When F6NbSn (P-1, no. 2) is calculated with HSE06+D3, the calculated band gap is 1.99 eV. When B4C3Ta2TiW2 (P-6m2, no. 187) is calculated with DFT (PBEsol), the calculated band gap is 0.00 eV. We ran r²SCAN+rVV10 on P2Ru2Se (Cmmm, no. 65) and found that its calculated band gap is 0.00 eV. We ran DFT (r2SCAN) on La2PtGe2 (P4/mbm) and found that its calculated band gap is 0.00 eV. We ran DFT (r2SCAN) on Nb2SbSi2Te (P4mm, no. 99) and found that its calculated band gap is 0.00 eV. When boron arsenate (Cc, no. 9) is calculated with hybrid DFT (HSE06), the calculated band gap is 6.75 eV. When B46C13 (P1, no. 1) is calculated with DFT (r2SCAN), the calculated band gap is 3.05 eV. When Ni2MoS5 (P21/m) is calculated with r²SCAN+rVV10, the calculated band gap is 0.00 eV.